{"compound": "Ti-Al compound Ti3Al2", "space_group": "R-3m, rhombohedral", "method": "EAM (force field)", "C44 [GPa]": 18.74, "VRH Poisson's ratio": 0.396, "vL (polycrystal) [km/s]": 5.487, "S-wave velocity of the polycrystalline material [km/s]": 2.280, "ΘD (elastic) [K]": 293.3}
{"compound": "Mg-Pt-Sn compound Mg2PtSn", "space_group": "P4/mmm, tetragonal", "method": "PBEsol", "mean density of states in a window of roughly ±0.2 eV centred on EF [states/eV per atom]": 0.391, "isotropically averaged Drude plasma energy [eV]": 7.819, "Drude plasma frequency for light polarized in the basal plane [eV]": 8.293, "intraband plasma frequency ωp (E ∥ c) [eV]": 6.775, "orientationally averaged ρλ figure of merit [10⁻¹⁶ Ω m²]": 9.443, "in-plane ρλ product [10⁻¹⁶ Ω m²]": 8.557}
{"compound": "VZr2CN", "space_group": "C2, monoclinic", "method": "MACE-MPA-0 (machine-learned potential)", "remark": "without LO-TO splitting", "highest optical phonon frequency at Γ [1/cm]": 531}
{"compound": "ordered K2Se0.5Te0.5", "space_group": "R-3m, rhombohedral", "method": "PBEsol", "static relative permittivity": 6.2}